Simulation summary

Cd3ZnS4 [P-43m], at 1.5 GPa by AM05 → theoretical band gap 1.30 eV
W$_{5}$Ag [No. 65] by HISS → theoretical band gap 0.00 eV
LuAP [No. 11] by TASK → theoretical band gap 6.57 eV
YTaO4 [C2/m] by DFT-PBEsol → theoretical band gap 3.82 eV [observed: YTaO4 (phase not stated): optical gap = 5.0 eV (luminescence excitation spectrum)]
AlPSnS [P3m1] by DD-RSH-CAM → theoretical band gap 1.82 eV
In$_{5}$AlP$_{6}$ [No. 25], on the lattice of In5AlAs6 by hybrid DFT (HSE06) → theoretical band gap 1.07 eV
TiTa2Ge2Si4 [C222] by AM05 → theoretical band gap 0.00 eV
Ba$_{2}$CuAgCd$_{2}$S$_{5}$ [No. 8], +1.5% biaxial strain in the (001) plane by hybrid DFT (HSE06) → theoretical band gap 1.96 eV
AgCu$_{2}$AsTe$_{4}$ [No. 31] by DFT (LDA) → theoretical band gap 0.00 eV
Ti$_{2}$Rh$_{2}$Co$_{3}$Ni [No. 69], +2.4% uniaxial strain along [001] by hybrid DFT (HSE06) → theoretical band gap 0.00 eV
CaCdCu$_{4}$O$_{6}$ [No. 25] by HSE12s → theoretical band gap 0.00 eV
Al$_{2}$In$_{2}$N$_{2}$PAs [No. 25], +1% biaxial strain in the (100) plane by DFT (LDA) → theoretical band gap 0.00 eV
MgLaAgIn [F-43m] by DFT (r2SCAN) → theoretical band gap 0.00 eV
LiHfNO [No. 187] by hybrid DFT (HSE06) → theoretical band gap 3.01 eV
Hg₃SSeTe [P3m1, No. 156] by mTASK → theoretical band gap 0.00 eV
LiMgSb [No. 186] by r²SCAN0 → theoretical band gap 2.55 eV